Computed values

## 2H-MoS2 (P63/mmc) with a substitutional Re_Mo density of 7.7×10²⁰ cm⁻³ (4.17% of the Mo sublattice), bulk layered crystal, periodic array of neutral dopants, at the undoped r2SCAN+rVV10 lattice, no spin-orbit coupling
TASK on r2SCAN+rVV10 geometries results
remark: not checked against measurements; the band edge that is followed isn't the host's outermost in this method
calculated undoped host band gap: 1.225 eV

## α-cristobalite SiO2(101) with a single-silanol surface concentration of 4.9 × 10¹⁴ cm⁻², reaction O-H* + GeF4 → O-GeF3* + HF (first ligand exchange), 1.63 nm² cell
HSE06-D3(BJ)//r2SCAN+rVV10 with a CCSD(T) cluster correction results
remark: r2SCAN+rVV10 missed its lab check on barriers; the saddle covers only part of the step
transition-state energy above the adsorbed reactants: 0.57 eV
energy of the activated complex with the isolated reactants taken as zero: 0.10 eV
overall energy barrier including desorption (largest rise from any state to a subsequent one): 0.57 eV

## amorphous In-Zn oxide (In:Zn = 1:2), O atom (bonded to 1 In and 3 Zn; 3.09 Å from the defect) at an O vacancy (charge 0; the missing O was bonded to 2 In and 1 Zn; nearest metals Zn at 1.6 Å, In at 1.7 Å, In at 1.8 Å, In at 3.3 Å and Zn at 3.6 Å)
HSE06 on r2SCAN geometries results
remark: such values missed their lab check; a learned potential made the glass
¹⁷O NMR quadrupolar coupling parameter C_Q: -2.50 MHz

## intermediate in the aqueous cleavage of the Ge-O bond of Ge(GeH3)(OH)2-OGeH3 (a cluster model of germanium's native oxide) by HF2⁻, 3 further explicit waters, etchant at 1 mol/L, associative path; at this point: adduct
ωB97M-V/SMD//B3LYP-D4 results
Wiberg bond index of the Ge–O bond to the leaving group: 0.48
IAO partial charge of the central Ge: 1.36 e
net atomic charge of the leaving O from IAO population analysis: -0.86 e
Wiberg bond index (WBI) for the new Ge-F bond: 0.42

## pristine Pd(111), ordered monolayer of the thiol C4H10S (R-SH → RS* + ½ H2, R = butyl), 4.36 molecules per nm², 2 per cell
r2SCAN+rVV10 on rev-vdW-DF2 geometries results
remark: this kind of calculation missed its lab check; r2SCAN+rVV10's magnetism here may be an artefact; such changes were mostly too negative
change in work function after coating (Δφ): -1.63 eV

## amorphous Ga2O3, O atom (bonded to 3 Ga; 2.74 Å from the defect) at an O vacancy (charge +2; the missing O was bonded to 4 Ga; nearest metals Ga at 2.1 Å, Ga at 2.2 Å, Ga at 2.3 Å, Ga at 2.5 Å and Ga at 3.4 Å)
r²SCAN results
remark: not checked against measurements; a learned potential made the glass; without the cell's charged background, about 0.2 eV higher per unit of positive charge; with the core hole its sign may differ
initial-state ΔBE(O 1s) vs. the O mean in the defect-free film: 1.05 eV
initial-state chemical shift of the O 1s XPS binding energy from the same atom's defect-free value: 0.42 eV

## Mo2 N1 (I41/amd), free-standing (100) slab, 0.85 nm thick,, 4 atomic layers, 300 K, current along [010], by projection on atomic spheres
r²SCAN results
ballistic conductance projected onto layer 1 from the top (Mo + N), normalized to the total: 28.5 %
ballistic conductance projected onto layer 2 from the top (Mo + N), normalized to the total: 21.5 %

## CH3CH2CH3 adsorbed on Al/Cu-terminated η2-CuAl(001) (axes b < c < a)
r2SCAN+rVV10//rev-vdW-DF2 results
remark: the same calculation in rev-vdW-DF2 missed its lab check
adsorption energy (negative values indicate binding): -0.33 eV
ΔE_form (ref. CH4(g) and H2(g)): 1.18 eV

## gaseous TeF, name: tellurium monofluoride
binary-encounter-Bethe (BEB) theory on G0W0 levels//ωB97X-D3(BJ) results
remark: this method missed its lab check
total electron ionization (EI) cross-section maximum: 6.13 Å²

## W2C (P-31m), Mn on W's site, rich limits set by the pure elements or spontaneous vacancies, ignoring other compounds
optB86b-vdW on r2SCAN geometries results
remark: not checked against measurements
defect formation energy of dissolved Mn, W-rich chemical potentials, bulk Mn reference: 0.10 eV
defect formation energy of dissolved Mn, C-rich chemical potentials, bulk Mn reference: 0.02 eV

## amorphous In-Ga-Zn oxide (In:Ga:Zn = 10:1:1), In atom (neighbours O at 2.11, 2.17, 2.20 and 2.26 Å; H at 1.92 Å; nearest metal In at 3.16 Å; 1.92 Å from the defect) at interstitial H (charge -1; as H on metal; nearest metals In at 1.9 Å, In at 2.0 Å, Zn at 2.5 Å, In at 3.0 Å and In at 3.6 Å)
LAK ΔSCF on r2SCAN geometries results
remark: not checked against measurements; a learned potential made the glass; usually not the lowest form at this charge; without the cell's charged background, about 0.2 eV higher per unit of positive charge
In 3d chemical shift in binding energy, referenced to the average of all In sites in the defect-free film: 0.26 eV

## O_3≡Si• defect near the SiO2/Si(001) interface (model 3), 3.6 Å into the amorphous SiO2 from interface 2, total charge 0, reaction: Si• + HCl → Si-Cl + H
HISS results
remark: one path at one site in one model; not checked against measurements
reaction energy from isolated reactants to isolated products: -0.46 eV

## amorphous Ga-Zn oxide (Ga:Zn = 5:1), O atom (neighbours Ga at 1.83 Å (which has 4 O), Ga at 1.83 Å (4 O), Ga at 1.98 Å (5 O)), defect-free, quenched sample 7, 1 eV broadening, energy scale calibrated to ZnO's measured peak
LAK with a full core hole on r2SCAN geometries results
remark: such values missed their lab check; a learned potential made the glass
E_onset (O K-edge, σ = 0.25 Mb): 532.88 eV
normalized first moment of the O K-edge XAS spectrum over 528–548 eV: 539.05 eV
E_peak (O K-edge XAS, peak 1 of 4): 534.5 eV
O K-edge XAS peak position (peak 2 of 4): 536.8 eV
E_peak (O K-edge absorption, peak 3 of 4): 540.8 eV
E_peak (O K-edge XAS, peak 4 of 4): 545.2 eV

## hydrogen-covered germanium (001) 2×1 surface, reaction GeH3SiH3(g) + H* → GeH3* + SiH4(g) (exchange with a surface group; the two bonds swap partners) at a surface Sn atom next to Ge, 2.56 nm² cell
transition-state theory on HSE06-D3(BJ)//r2SCAN+rVV10 results
remark: not checked against measurements
log10(rate/s⁻¹) per free site from the gas at 1 Torr, 300 °C: -9.2
log10(rate/s⁻¹) per free site from the gas at 1 Torr, 400 °C: -7.5
log10(rate/s⁻¹) per free site from the gas at 1 Torr, 500 °C: -6.3
log k (base 10, s⁻¹) referenced to the adsorbed state, T = 300 °C: -2.3
log k (base 10, s⁻¹) referenced to the adsorbed state, T = 400 °C: -0.1
log k (base 10, s⁻¹) referenced to the adsorbed state, T = 500 °C: 1.6

## wurtzite Al0.75Sc0.25N with O on 6.25% of the anion sites and compensating vacancies on 2.08% of the cation sites, (0001) film at -1% biaxial strain, one quasi-random Al35Sc12N45O3 cell, uniform polarization reversal through the layered hexagonal structure
DFT-LDA results
Ps = ΔP/2 along the c axis: 118.7 μC/cm2

## solid Cr(C15H22)(CO)3 (C15H22 has SMILES Cc1ccc2c(c1)C(C)(C)CCCC2C), molecular crystal, space group P212121, 4 formula units per primitive cell
rev-vdW-DF2 results
remark: this method missed its lab check on differences between like compounds; this functional's sublimation energies depend on the pseudopotentials
ΔE_sub (static, no vibrations): 125.9 kJ/mol
enthalpy of sublimation at 298 K, estimated as the static sublimation energy minus 2RT: 121.0 kJ/mol
cohesive energy of the crystal relative to unrelaxed molecules: 129.5 kJ/mol
negative of the monomer deformation energy in the crystal (−E_def): -3.6 kJ/mol

## monoclinic ZrO2(-111), starting from the bare surface, with 2 F put in place of O at 0.8 per nm², recoil ejection of F from the surface, kick along the outward normal to the F atom, which has 2 F-Zr bonds to the surface and lies 0.18 Å below the highest atom, 1.33 nm² cell at 0 K, one trajectory after a recoil of 8.194 eV
r2SCAN molecular dynamics results
remark: the fragment may still share charge with the slab where its flight was stopped
kinetic energy of the fluorine atom's motion normal to the surface at 55.68 fs into the trajectory: 2.06 eV

## polar o-Hf0.5Zr0.5O2 with 6.25% of the cations replaced by Lu and 1.56% of the O sites left vacant as compensation, (001) film at -2% biaxial strain, one quasi-random Hf15Zr15Lu2O63 cell, uniform polarization reversal through the tetragonal structure
r2SCAN+rVV10 results
mean anion displacement relative to the cations: 0.563 angstrom
anion effective charge Z_eff averaged over its displacement: -2.03 e

## amorphous InGaZnO4, Zn atom (bonded to 5 O; to 4 O without the defect; 3.71 Å from the defect) at an O vacancy with one H 2.3 Å away (charge -1; as H on metal; the missing O was bonded to 1 In and 2 Ga; the metals nearest to the vacant site are Ga at 1.5 Å, Zn at 1.6 Å, Zn at 2.3 Å, Ga at 2.5 Å and Ga at 3.0 Å)
HSE06 on r2SCAN geometries results
remark: such values missed their lab check; a learned potential made the glass; metals trap two of the electrons, and in HSE06 such forms are almost never as stable as charge +1
C_Q (e²qQ/h) of ⁶⁷Zn: 21.9 MHz

## FeSi-type RuSi (P213), silver in an interstitial position
DD-RSH-CAM results
remark: a lower state may be missing; this method missed its lab check
lowest stable net charge: -1 e

## Si2 Zr1 (Cmcm), substitutional F (F_Si) in the off-centre configuration, the 4c Si site whose nearest neighbor is Si at 2.60 Å
r²SCAN results
remark: not checked against measurements
formation energy above that of the most favorable F site, at the Zr-rich extreme where the formation energy of a native defect falls to zero: 0.05 eV
formation energy above that of the most favorable F site, for chemical potentials at the middle of their allowed range: 0.05 eV

## wurtzite Ga0.67Sc0.33N(0001) film sandwiched between N-terminated ZrN(111) electrodes under short-circuit conditions, 8 cation planes thick, ordered alloy with zigzag chains of the rarer cation, rock-salt ZrN strained to fit the film, abrupt single-domain model
PBEsol on r2SCAN+rVV10 geometries results
remark: the same calculation in r2SCAN+rVV10 missed its lab check; an electrode reconstructed; includes any change in the interface's bonding
Φn(P away from electrode) − Φn(P toward electrode): 1.41 eV

## monoclinic HfO2 (P21/c), Ti on Hf's site next to a vacancy of O, on the O site with 4 Hf neighbours at a mean 2.20 Å, net spin 1 μB at charge -1 and 2 μB at charge -2
HSE06 + one-dimensional multiphonon theory results
remark: such values missed their lab check badly, and real capture can be far faster
direct NMP electron capture cross section, 300 K, charge state -1: 2.1e-17 cm²
direct NMP electron capture cross section, 150 K, charge state -1: 5.4e-18 cm²
direct NMP electron capture cross section, 450 K, charge state -1: 3.8e-17 cm²
electron trapping coefficient at 300 K via direct multiphonon emission, trap charge state -1 prior to capture: 2e-10 cm³/s
Ea of the electron capture cross section around 300 K, defect initially in charge state -1: 0.04 eV

## reaction Al(C2H5)3* → Al(C2H5)2* + C2H5* on Al/Ni-terminated NiAl(110) precovered with 2.4 acac per nm², 1.64 nm² cell, acac: acetylacetonate
rev-vdW-DF2 results
remark: this method missed its lab check on clean surfaces' barriers; it binds differently on the clean surface; the clean surface's cell may differ in width
ΔEa,app (covered − clean), with gas-phase reference states: 1.21 eV